r2SCAN+rVV10 gives Cd1 Hg1 Se2 (space group P-4m2, no. 115) a bulk modulus of 54 GPa.
r2SCAN gives Bi2 I1 Lu1 O4 (space group P4/mmm, no. 123) a bulk modulus of 75 GPa.
r2SCAN gives Cu6 Si1 Zn1 (space group P-6m2, no. 187) a bulk modulus of 159 GPa.
r2SCAN predicts that ZrW2O8 (space group P213) has a bulk modulus of 100 GPa. When it is measured, the bulk modulus is 72.5 GPa (cubic).
r2SCAN+rVV10 predicts that NaGe3SbTe5 (space group Cm) has a bulk modulus of 31 GPa.
PBEsol gives HfIrGa (space group P-62m) a bulk modulus of 191 GPa.
r2SCAN gives Al1 As7 C8 Ta16 (space group P-6m2, no. 187) a bulk modulus of 227 GPa.
PBEsol gives A15 Cr3Si a bulk modulus of 267 GPa.